r2SCAN gives Ni6Dy3CaP6O2 (#99) (remark: 4f moments left out) a magnetic moment per atom of 0.0 Bohr magnetons per atom.

r2SCAN+U predicts that Bi2FeTa3O12 (Pc) has a magnetic moment per atom of 0.0 Bohr magnetons per atom.

r2SCAN predicts that Sn2InFeO6 (#146) has a magnetic moment per atom of 0.4 Bohr magnetons per atom.

r2SCAN predicts that Zn4As2Br3 (#205) has a magnetic moment per atom of 0.0 Bohr magnetons per atom.

r2SCAN gives BeRh2Ti (#225) a magnetic moment per atom of 0.0 Bohr magnetons per atom.

r2SCAN+U predicts that CuK3O2 (#92) has a magnetic moment per atom of 0.0 Bohr magnetons per atom.

r2SCAN+U predicts that Ni2Sr3O6 (#167) (remark: the magnetic order is undecided) has a magnetic moment per atom of 0.2 Bohr magnetons per atom.

r2SCAN+U gives NbTiCrO6 (#113) (remark: the magnetic order is undecided) a magnetic moment per atom of 0.3 Bohr magnetons per atom.

r2SCAN+rVV10 predicts that Sn4CaSe5 (#87) has a magnetic moment per atom of 0.0 Bohr magnetons per atom.

r2SCAN+rVV10 predicts that WTa2Si6 (#139) has a magnetic moment per atom of 0.0 Bohr magnetons per atom.

r2SCAN gives Mo3O7F2 (#38) a magnetic moment per atom of 0.0 Bohr magnetons per atom.

r2SCAN gives Pt3CaO6 (#65) a magnetic moment per atom of 0.0 Bohr magnetons per atom.

r2SCAN+D4 predicts that Bi4As4O11S (#1) has a magnetic moment per atom of 0.0 Bohr magnetons per atom.

r2SCAN gives AgCa2N (#11) a magnetic moment per atom of 0.0 Bohr magnetons per atom.

r2SCAN predicts that SrSb2Te10 (#20) has a magnetic moment per atom of 0.0 Bohr magnetons per atom.

r2SCAN gives TaMgN2 (#194) (remark: the magnetic order is undecided) a magnetic moment per atom of 0.2 Bohr magnetons per atom.